Calculated properties

r2SCAN meta-GGA run on NiRh3Ga2 in P-3m1 finished: local magnetic moment on Ni = 1.06 μB
r2SCAN meta-GGA run on orthorhombic Eu2Ir2GeC in #71 finished: local magnetic moment on Eu = 6.68 μB
r2SCAN+rVV10 run on RbAgPuCl5 in C2/c finished: local magnetic moment on Pu = 4.70 μB
r2SCAN meta-GGA run on monoclinic MnCo3B4 in #6 finished: local magnetic moment on Mn = 2.19 μB
r2SCAN meta-GGA run on orthorhombic La2CeAu2Zn2Si4 in #71 finished: local magnetic moment on Ce = 0.96 μB
r2SCAN+rVV10 run on LiGaPaBr6 in P-31c finished: local magnetic moment on Pa = 0.97 μB
r2SCAN meta-GGA run on monoclinic InAl2CrS6 in #15 finished: local magnetic moment on Cr = 2.78 μB
r2SCAN+U run on trigonal Tl3Mg2VF9 in #164 finished: local magnetic moment on V = 2.30 μB
r2SCAN meta-GGA run on tetragonal La5Zn2Al in #140 finished: local magnetic moment on Zn = 0.05 μB
r2SCAN+U run on triclinic Eu2CuGe4O12 in #2 finished: local magnetic moment on Eu = 5.93 μB, local magnetic moment on Cu = 0.73 μB
r2SCAN+rVV10 run on tetragonal AgAl2Se4 in #82 finished: local magnetic moment on Ag = 0.14 μB, local magnetic moment on Se = 0.10 μB
r2SCAN+U run on trigonal AcScPuO6 in #163 finished: local magnetic moment on Pu = 2.12 μB, local magnetic moment on O = -0.08 μB
r2SCAN meta-GGA run on orthorhombic NiPd4Pt2 in #65 finished: local magnetic moment on Ni = 1.10 μB, local magnetic moment on Pt = 0.09 μB
r2SCAN+rVV10 run on rhombohedral Rb3Y3NpTe8 in #166 finished: local magnetic moment on Np = 3.27 μB
r2SCAN meta-GGA run on rhombohedral Mg3ZrFe8 in #160 finished: local magnetic moment on Zr = -0.77 μB
r2SCAN+rVV10 run on orthorhombic Ba2AlPuS5 in #36 finished: local magnetic moment on Pu = 4.65 μB
r2SCAN+U run on triclinic K2NiNp3O12 in #2 finished: local magnetic moment on Ni = 1.67 μB
r2SCAN meta-GGA run on tetragonal Ca5Zn2Sb in #140 finished: local magnetic moment on Sb = 0.03 μB
r2SCAN+U run on orthorhombic CeGdAl2O6 in #44 finished: local magnetic moment on Ce = -0.93 μB, local magnetic moment on Gd = 6.88 μB
r2SCAN meta-GGA run on cubic Ca6BiO8 in #225 finished: local magnetic moment on Bi = 0.05 μB
r2SCAN+U run on ZnIn2CrO6 in P1 finished: local magnetic moment on Cr = 1.70 μB
r2SCAN+U run on monoclinic Na3Y2MnO6 in #12 finished: local magnetic moment on Mn = 3.41 μB
r2SCAN+U run on tetragonal Cs2RbMnF6 in #87 finished: local magnetic moment on Mn = 3.30 μB
r2SCAN meta-GGA run on Li3CmAs2 in P-3m1 finished: Cm magnetic moment = 6.82 μB, local magnetic moment on As = -0.04 μB